Computed values

Substitutional zinc on the carbon site (Zn(C)) in 3C-carborundum (defect conc. 1E20/cm3, q = +1, 3 unpaired e⁻, excl. free-carrier scattering) was studied in HSE06 (partly with r2SCAN force constants) + T-matrix and Boltzmann transport (remark: the same calculation in r2SCAN missed its lab check on dopants that give free carriers; the defect's scattering is probably a little low; leaves out scattering by the defect's spin or reorientation; may not be converged in the phonon mesh; from a small supercell, whose images affect the defect strongly), where its lattice thermal conductivity at 300 K with defect scattering from force-constant changes only equals 268 W/mK.